Calculated properties

Crystal; Case; Theory; Remark; Gibbs energy of the second intermediate relative to the separated reactants (with the bond broken and a new group other than water on the metal, 25 °C) [kJ/mol]; Gibbs free energy of TS3 (H transfer) relative to the separated reactants at 25 °C [kJ mol⁻¹]
cleavage of the Al–Sb bond by HF in water for the Al(OH)2(H2O)-SbH2 cluster model of AlSb; 3 further explicit waters, etchant at 1 mol/L, a path on which the metal first binds the new group; ωB97M-V/C-PCM//B3LYP-D4; "this method missed its lab check; includes the metal's uptake of water; the metal may hold too few waters"; -64.0; -40.1